crystal, space group, theory, bulk modulus B0 [GPa], experiment
Ta5W17GeSb, P4mm, DFT-r2SCAN, 275, -
Sr3CuO2(O2)2, P21/c, r2SCAN+U+rVV10, 90, -
TlInSe2, R-3m, r2SCAN+rVV10, 49, -
RbNbTeO6, Imma, DFT-r2SCAN, 124, -
Hf3TaC4, Pm-3m, DFT-r2SCAN, 270, -
Y4CuZn3, Im-3m, DFT-r2SCAN, 67, -
BaCO3, R3m, r2SCAN+rVV10, 47, "BaCO3 (witherite, Pnma): bulk modulus = 50 GPa (diamond-anvil direct volume measurement)"
Bi2NiO6, P321, r2SCAN+U, 156, -
CaCd2BeTe4, I-4, r2SCAN+rVV10, 41, -
Cr2Te4O11, P21/c, DFT-r2SCAN, 59, -
Zr3Nb2Ga3, P63/mcm, DFT-r2SCAN, 137, -
KCa7GaSn6Te7O42, P3, r2SCAN+rVV10, 108, -